First-principles data

crystal; system; functional; remark; fraction of the VBM state localized on layer 6 from the bottom [%]; conduction-band minimum (CBM) located 0.56 of the way from Γ to K, measured from the upper-surface vacuum level [eV]; CBM weight on layer 1 from the bottom [%]; CBM weight on layer 2 from the bottom [%]; CBM weight on layer 3 from the bottom [%]; CBM weight on layer 4 from the bottom [%]
6L WSe2 (AbA/BcB/CaC/AbA/BcB/AbA); stacking written from the bottom layer up, anion sites capitalized; rev-vdW-DF2 with spin-orbit coupling; not checked against measurements; 11; -4.196; 27; 38; 24; 9